Calculated properties

| formula | space group | system | method | remark | result |
|---|---|---|---|---|---|
| Ni₃Fe₄Cr | C2 | - | PET-OMat-S (machine-learned potential) | - | lowest Γ-point phonon frequency excluding acoustic modes (imaginary reported as negative) 116.2 cm⁻¹ |
| Ca₂BaNP | P4/mmm | - | OFR2 | - | V/N 24.0 Å^3/atom |
| C₂H₁₂B₂N₂ | P2₁/c | - | MVS | - | hole eff. mass (directional harmonic avg.) 1.912 m_0 |
| Bi₂Ni₂SrBa₃O₁₂ | P4̄m2 | - | DFT (r2SCAN) | - | a-axis length 5.752 angstrom; c lattice constant 8.127 angstrom; crystal density 7.576 g/cc; mean NN distance 2.137 angstrom |
| Al₄Au₃Ba₂As | P4̄m2 | - | DFT (PBEsol) | - | E_form -0.62 eV atom⁻¹ |
| Ag₅Ta | P4/mmm | - | EAM (force field) | - | lowest Γ-point phonon frequency excluding acoustic modes (imaginary reported as negative) 42.05 cm⁻¹ |
| Mg₄Ca₄Si₃Ge | I4mm | +1% biaxial strain in the (001) plane | SOGGA11 | - | V/N 25.8 Å^3/atom |
| Zn₂Pb₃Te₅ | Cm | - | DFT (PBEsol) | doubtful: the gap is so narrow that the bands may be inverted | hole eff. mass (directional harmonic avg.) 0.626 m_0 |
| Zr3S4Te2 | P3m1 | at 1.5 GPa | r2SCAN+D3(BJ) | - | a-axis length 3.732 angstrom; c lattice constant 18.09 angstrom; crystal density 4.999 g/cc; mean NN distance 2.626 angstrom; minimum distance from S to its nearest neighbors 2.529 angstrom; longest S–X distance (X = first-shell neighbor) 2.578 angstrom |
| Sc₂FeSi₂ | P4/mbm | - | PBEsol+DMFT | - | largest persistent d-electron local moment in the paramagnet 0.825 Bohr magnetons; largest instantaneous d-shell moment m_inst 1.903 Bohr magnetons; effective mass enhancement 1.706 |
| Zr3CN2 | P-3m1 | - | PET-OMat-S (machine-learned potential) | - | E_form -1.43 eV atom⁻¹ |
| C₂₀H₂₀F₆O₄PS₁₂ | P1̄ | at 1 GPa | OFR2 | - | near-Fermi-level density of states (DOS, window half-width ≈ 0.4 eV) 0.066 states/eV per atom |
| Zr₂SrBaO₆ | Imm2 | -2% uniaxial strain along [100] | DFT (r2SCAN) | doubtful | hole eff. mass (directional harmonic avg.) 2.335 m_0 |
| Cd₂Ge₂Sb₃P | C2 | - | DFT (PBEsol) | - | V/N 28.5 Å^3/atom |
| CS2 | Cmce | at 2 GPa | MS1 | doubtful | hole eff. mass (directional harmonic avg.) 1.020 m_0 |
| AlHg₂CuTe₄ | Pmn2₁ | -2% uniaxial strain along [100] | hybrid DFT (HSE06) | - | calculated smallest direct gap 0.900 eV; median optical transition energy E_med 4.201 eV |